Computed values

HSE06 on r2SCAN geometries predicts that an O atom (bonded to 2 Ga and 1 Zn; 3.57 Å from the defect) at an O vacancy (charge 0; the missing O was bonded to 1 Ga and 2 Zn; nearest metals Ga at 1.5 Å, Zn at 1.7 Å, Zn at 1.9 Å, Ga at 2.7 Å and Ga at 2.7 Å) in a-InGaZnO$_4$ (cooling rate 270 K/ps) (remark: such values missed their lab check; a learned potential made the glass; includes a lasting rearrangement of the glass) has a ¹⁷O quadrupole coupling constant (C_Q) of 5.91 MHz.